DFT results

gaseous Zn(SiH3)2, name: bis(silyl)zinc by ωB97M-V//ωB97X-D3(BJ) → silicon 3p content of the orbital vacated by vertical electron removal 72 %, silicon 3s content of the orbital vacated by vertical electron removal 10 %, hydrogen 1s content of the orbital vacated by vertical electron removal 8 %, hole-orbital weight outside the occupied free-atom shells (vertical ionization) 10 %, rms radius of the hole orbital for vertical ionization 2.4 Å
gaseous SiHFI, name: fluoroiodosilyl radical by ωB97M-V//ωB97X-D3(BJ) → silicon 3p content of the orbital vacated by vertical electron removal 43 %, iodine 5p content of the orbital vacated by vertical electron removal 23 %, silicon 3s content of the orbital vacated by vertical electron removal 18 %, hydrogen 1s content of the orbital vacated by vertical electron removal 6 %, fluorine 2p content of the orbital vacated by vertical electron removal 6 %, hole-orbital weight outside the occupied free-atom shells (vertical ionization) 4 %
gaseous SiMe2F, name: fluorodimethylsilicon by ωB97M-V//ωB97X-D3(BJ) → silicon 3p content of the orbital vacated by vertical electron removal 55 %, silicon 3s content of the orbital vacated by vertical electron removal 16 %, carbon 2p content of the orbital vacated by vertical electron removal 9 %, hydrogen 1s content of the orbital vacated by vertical electron removal 7 %, fluorine 2p content of the orbital vacated by vertical electron removal 6 %, hole-orbital weight outside the occupied free-atom shells (vertical ionization) 5 %
gaseous SiCl2(OEt), name: dichloro(ethoxo)silicon by ωB97M-V//ωB97X-D3(BJ) → silicon 3p content of the orbital vacated by vertical electron removal 30 %, silicon 3s content of the orbital vacated by vertical electron removal 26 %, chlorine 3p content of the orbital vacated by vertical electron removal 25 %, oxygen 2p content of the orbital vacated by vertical electron removal 11 %, hole-orbital weight outside the occupied free-atom shells (vertical ionization) 6 %, rms radius of the hole orbital for vertical ionization 1.8 Å